Computed values

According to GGA-PBEsol, Ba2BiNbO6 (P4/mmm) (pressurized to 6 GPa) has a V/N of 15.0 A^3/atom.